Formula & Space group & Case & Theory & Remark & Result \\
\hline
CoPt3 & R-3m & (11-20) surface, 5.4 Å film & optB88-vdW & - & work function 5.33 eV \\
Ge2Si3 & C2/c & (110) surface, 9.3 Å film, hydrogen-capped & MS-PBEl & - & E$_{vac}$ − E$_{VBM}$ 4.88 eV \\
NbW & - & film with its surfaces parallel to the (111) planes, around 7 angstroms thick, outermost niobium swapped out for tantalum & hybrid DFT (HSE06) & - & work function 3.60 eV \\
InGaAl2N4 & P-42c & neutral Ga vacancy, 32-atom cell, from the pure elements & DFT (PBEsol) & - & E$_{form}$ 7.33 eV \\
tetragonal Cu$_{2}$ICl & No. 115 & - & r2SCAN+D4 & - & mean atomic volume 22.8 Å^3/atom \\
monoclinic PtPdSe$_{4}$ & No. 12 & ultrathin sheet, 1-layer-thick film & HSE06+D3(BJ) & doubtful: this k-mesh is coarse for a metal & electron affinity 4.77 eV \\
triclinic NbMoS$_{3}$Se & No. 1 & - & HSE06+D3(BJ) & - & calculated E$_{g}$ 0.00 eV \\
CaRhBi & Pnma & (010) surface, 7.0 Å film & rev-vdW-DF2 & - & density of states within about 0.2 eV of the Fermi energy 0.802 states/eV per atom \\
trigonal Sc$_{2}$HfIr$_{2}$ & No. 164 & (11-20) slab, 4.5 Å thin film & optB88-vdW & - & density of states within about 0.2 eV of the Fermi energy 1.014 states/eV per atom \\
rhombohedral Sr$_{2}$BiSbO$_{6}$ & No. 146 & - & DFT (PBEsol) & - & G$_{H}$ 40.76 GPa; Hill-averaged Young's modulus 107.9 GPa; elastic stiffness c11 182.4 GPa; elastic stiffness c12 114.1 GPa; elastic stiffness c13 61.92 GPa; elastic stiffness c33 121.0 GPa \\
monoclinic Ba$_{4}$SrAu & No. 11 & gallium at the gold position (Ga$_{Au}$), on 1 of 4 sublattice sites & DFT (r2SCAN) & - & length of lattice vector a 7.224 Å; b lattice parameter 8.696 Å; unit-cell parameter c 10.55 Å; average distance from the dopant site to its 6 nearest neighbors 3.380 Å \\
stannite-type Cu$_{2}$CdSnTe$_{4}$ & - & iron at the copper position (Fe$_{Cu}$), on 1 of 8 sublattice sites & BEEF-vdW & - & total spin moment per cell 3.088 Bohr magnetons; largest local spin magnetic moment μ$_{spin}$ 2.853 Bohr magnetons \\